a shorted capacitor of polar (Pca21) Hf0.5Zr0.5O2 (001) between Mo(110) electrodes, 8 cation planes thick, ordered alloy, bcc Mo strained to fit the film, single domain, polarization counted from cubic fluorite, with Sn in place of all the outermost cations at its top interface, polarized toward the top interface, at the interface that the polarization points away from / r2SCAN+rVV10 (remark: not checked against measurements; an interface reacted) / areal density of contacts from the film's Hf to the electrode's Mo 12.6 per nm² / shortest length of contacts from the film's Hf to the electrode's Mo 2.95 Å / mean length of contacts from the film's Hf to the electrode's Mo 3.42 Å